DFT results

orthorhombic HfTi3Si2 (No. 42) was studied in PET-OMat-S (machine-learned potential), where its volume equals 16 Å³/atom.

Within vdW-DF2, hexagonal In5C3N (No. 186) is found to have a volume of 19 Å³/atom.

Within PBE0-1/3, rhombohedral BeCd3TeSe3 (No. 160) is found to have a volume of 27 Å³/atom.

Within SevenNet-0 (machine-learned potential), rhombohedral BC2V6 (No. 148) (ε_biax = +0.5% in the (0001) plane) is found to have a volume of 11 Å³/atom.